| Formula | Space group | System | Method | Shortest chlorine-titanium distance [angstrom] | Shortest chlorine-nitrogen distance [angstrom] | Shortest chlorine-carbon distance [angstrom] | Distance from Cl to the nearest ideal N lattice site (vacant) [angstrom] |
|---|---|---|---|---|---|---|---|
| Ti$_2$CN | I4$_1$/amd | Cl at a vacancy trap on the C sublattice, Cl next to 6 Ti, 5 N and 7 C, with one N shifted from its own site onto an C site | r2SCAN meta-GGA | 2.37 | 3.00 | 3.02 | 0.02 |